Calculated properties

Formula, Symmetry, Case, Theory, Remark, Result
MgY2Cu, "P4mm, No. 99", -, r²SCAN, -, volume 24.4 Å³ per atom
Ga2Sb2Te5Se, "Cm, No. 8", -, r²SCAN+D4+SOC, -, hole mass (harmonic mean over directions) 0.485 m_e
tetragonal yttrium disilicide, -, -3% [100] uniaxial strain, r²SCAN, doubtful, energy relative to the unstrained cell 2.621 meV/atom
PdNiO2, R-3m, +1% biaxial strain in the (0001) plane, MACE-MPA-0 (machine-learned potential), -, "energy relative to the unstrained cell 1.221 meV/atom; mean in-plane stress, positive in tension 1.750 GPa"
Li5BiF8, "C2/m, No. 12", -, r²SCAN, -, volume 11.3 Å³ per atom
SnGeSb2S5, "R3m, No. 160", -, rVV10, without LO-TO splitting, highest zone-center phonon frequency 276 cm⁻¹
Y2CoRu3P4, "C222, No. 21", -, HSE, without LO-TO splitting, highest zone-center phonon frequency 447 cm⁻¹
K4SSe, R-3m, -, r²SCAN, -, volume 35.8 Å³ per atom
PtAg5, P-62m, -, EAM (force field), -, elastic constant C44 28.68 GPa; Poisson's ratio (Hill average) 0.356; longitudinal speed of sound in a polycrystal 3.726 km/s; transverse speed of sound in a polycrystal 1.761 km/s; elastic Debye temperature 232.5 K
RbAuC2, "P4/mmm, No. 123", -4.5% [001] uniaxial strain, r²SCAN, -, lowest optical phonon at the zone centre (negative if imaginary) 33.86 cm⁻¹; mean electronic relative permittivity 4.322; long-wavelength refractive index (mean over directions) 2.079
TaTi3S4Se4, "P3m1, No. 156", -, HSE06+D3(BJ), -, calculated band gap 0.00 eV
cadmium germanium nitride (CdGeN2), "R3m, No. 160", -, LDA, -, density of states within about 0.2 eV of the Fermi level 0.136 states/eV per atom
Ti2NiAu, "P4mm, No. 99", "biaxial ε_∥ = +1.2%, (100) plane", LDA, -, volume 14.4 Å³ per atom
Al8P7As, "F-43m, No. 216", -, GGA-PBEsol, -, volume 20.7 Å³ per atom
CSn3, "P3m1, No. 156", -, GGA-PBEsol, -, volume 22.8 Å³ per atom
CaRhF6, "R-3, No. 148", -, GGA-PBEsol, -, volume 15.4 Å³ per atom
Rb2SeCl4IBr, I4mm, -, DD-r²SCANH, -, calculated band gap 3.12 eV
Sr6Bi3IBr2, C2/m, -, GGA-PBEsol, without LO-TO splitting, highest zone-center phonon frequency 133 cm⁻¹
CdIn4As4Se, "R3m, No. 160", -, r²SCAN, -, lowest optical phonon at the zone centre (negative if imaginary) 29.92 cm⁻¹; mean lattice thermal conductivity at 300 K 10.47 W/(m K); lattice thermal conductivity across the c axis at 300 K 11.31 W/(m K); mean lattice thermal conductivity at 300 K with a single isotope of each element 10.54 W/(m K)
Ti2GaN MAX phase, -, -, MS-B86bl, -, formation energy -1.19 eV per atom
CdMg4S2Se3, "R3m, No. 160", -, GGA-PBEsol, -, mean electron effective mass 0.20 electron masses
CaMg3Te4, "Pm-3m, No. 221", -, GGA-PBEsol, -, transverse speed of sound in a polycrystal 2.494 km/s; elastic Debye temperature 273.4 K
PdSnS3, "C2/m, No. 12", -, r²SCAN+rVV10, -, formation energy -0.48 eV per atom
MgScZr2, "Pmm2, No. 25", -, r²SCAN, -, formation energy 0.02 eV per atom
Ca2Pd2Sn, "Immm, No. 71", -, r²SCAN+D3(BJ)-ATM, -, density of states within about 0.2 eV of the Fermi level 0.459 states/eV per atom
CaCu3B, "P-6m2, No. 187", -, MACE-MPA-0 (machine-learned potential), without LO-TO splitting, highest zone-center phonon frequency 336 cm⁻¹
SrSiN2, "I-42d, No. 122", -, r²SCAN, -, mean electron effective mass 1.07 electron masses
BaCaAuSb, F-43m, -, TM, -, mean electron effective mass 0.15 electron masses
Ga3N2As, P3m1, -1% biaxial strain in the (10-10) plane, GGA-PBEsol, without LO-TO splitting, highest zone-center phonon frequency 635 cm⁻¹
AuHg2AlS4, "I-42m, No. 121", in the AgHg2AlS4 lattice, r²SCAN, -, lowest optical phonon at the zone centre (negative if imaginary) -39.96 cm⁻¹
Zr6PtSb2, "P-62m, No. 189", -, SevenNet-l3i5 (machine-learned potential), -, lowest optical phonon at the zone centre (negative if imaginary) 63.71 cm⁻¹
YScIn2N4, "P4/mmm, No. 123", -, r²SCAN, -, lattice constant a 4.684 Å; lattice constant c 4.711 Å; density 6.741 g/cm³; mean distance to the nearest neighbour 2.342 Å; shortest distance from Y to its first shell of neighbours 2.342 Å; longest distance from Y to its first shell of neighbours 2.355 Å